Calculated properties

the reaction Ni(iPr-amd)* + H* → Ni* + HiPr-amd* on Ni/Si-terminated NiSi(111), HiPr-amd: N,N'-diisopropylacetamidine, iPr-amd: N,N'-diisopropylacetamidinate by optB88-vdW//rev-vdW-DF2 (remark: the same calculation in rev-vdW-DF2 missed its lab check; no saddle was found on the path) -> energy of the proposed path's top above the separately adsorbed reactants 1.95 eV
step H2O* + I* → HI* + OH* on CoSi2(111) with Si termination by rev-vdW-DF2 (remark: this method missed its lab check; no saddle, and the path may rise further; the top lies below the separated reactants or products) -> energy of the proposed path's top above the separately adsorbed reactants 0.65 eV
reaction TiI* + H* → Ti* + HI* on Si-terminated TiSi(210) (axes b < c < a) by rev-vdW-DF2 (remark: this method missed its lab check; probably too high; no saddle, and the path may rise further) -> energy of the proposed path's top above the separately adsorbed reactants 2.36 eV
reaction HCl* + O* → OH* + Cl* on Mo/N-terminated β-Mo2N(001) by RPBE//rev-vdW-DF2 (remark: no saddle, as the path falls straight to the products; the top lies below the separated reactants or products) -> energy of the proposed path's top above the separately adsorbed reactants -0.48 eV
CoCl2(a) + SiH3(a) → CoCl(a) + SiH3Cl(a) on a Co(0001) surface by RPBE//rev-vdW-DF2 (remark: no saddle was found on the path; a reactant or product has no intact minimum) -> energy of the proposed path's top above the separately adsorbed reactants 1.07 eV
the reaction MoBr2* + H* → MoBr* + HBr* on Mo(111) by r2SCAN+rVV10//rev-vdW-DF2 (remark: the same calculation in rev-vdW-DF2 missed its lab check; probably too high; no saddle, and the path may rise further; the top lies below the separated reactants or products) -> energy of the proposed path's top above the separately adsorbed reactants 2.44 eV
the reaction MoCl* + H* → Mo* + HCl* on Si-terminated tetragonal MoSi2(112) by optB88-vdW//rev-vdW-DF2 (remark: the same calculation in rev-vdW-DF2 missed its lab check; no saddle was found on the path; the top lies below the separated reactants or products) -> energy of the proposed path's top above the separately adsorbed reactants 2.41 eV
surface step HCl* + O* → OH* + Cl* over Si-terminated Mo3Si(110) by RPBE//rev-vdW-DF2 (remark: no saddle was found on the path; the top lies below the separated reactants or products) -> energy of the proposed path's top above the separately adsorbed reactants -0.05 eV